{"formula": "Zn2CuCa", "sg": "R3m, #160", "xc": "WC", "volume [Å³ per atom]": 19.2}
{"formula": "Zn2Ni2Ge", "sg": "P-3m1, #164", "xc": "HSEsol", "computed band gap [eV]": 0.00}
{"formula": "WNb2ZrP4", "sg": "Pmm2, #25", "case": "on the lattice of TaNb2WP4", "xc": "r2SCAN meta-GGA", "resistivity at 300 K [μΩ cm]": 46.7}
{"formula": "trirutile-type Bi2MgO6", "xc": "DFT (PBEsol)", "remark": "without LO-TO splitting", "highest zone-center phonon frequency [cm⁻¹]": 643}